Computed values

Mg2Cd3S5(100) surface (I-4m2, #119), thickness t = 6.1 Å / HSE12s / calculated minimum vertical band gap 3.102 eV
Sn3Cd2S5 (C2/m, #12) / r²SCAN / ρ_calc 5.357 g/cm^3 / mean NN distance 2.734 angstrom / length of lattice vector a 12.57 angstrom / b-axis length 5.733 angstrom / lattice constant c 8.927 angstrom / β angle of the conventional unit cell 134.4 °
Ba2Pt6BGe (R-3m, #166), sulfur incorporated on the boron sublattice (SB), 1/4 substitution / GGA-PBEsol / average DOS within approximately ±0.4 eV of the Fermi level 0.373 states/eV per atom
Hf5Ru4Ni (P4/mmm, #123) / WC (remark: doubtful: it includes the strain energy of another functional's geometry) / E_f -0.70 eV/atom
Ca2Ti2S3O3 (Fmm2, #42) / BEEF-vdW (remark: doubtful) / hole effective mass (harmonic mean over directions) 0.541 m_e
YRhBi2 (P4/nmm, #129), neutral yttrium vacancy (VY), 32-atom supercell / GGA-PBEsol / average DOS within approximately ±0.4 eV of the Fermi level 0.642 states/eV per atom
SnGeSTe (Pm, #6), two-dimensional (2D) nanosheet, layer count 2 / rVV10 (remark: doubtful: the gap is so narrow that the bands may be inverted) / effective mass of electrons 0.18 m_e
Mn7As4 (P-6m2, #187) / PET-OMat-S (machine-learned potential) / atomic volume 14.0 A^3/atom